Calculated properties

perovskite (CaTiO3)_8 cell with 1 O missing and Ca occupying 1 of the Ti positions, lowest-energy config. found, stress σ = 0 / LDA (remark: not checked against measurements) / energy relative to 0.875 perovskite CaTiO3 + 0.25 rock-salt CaO: 330.2 meV per formula unit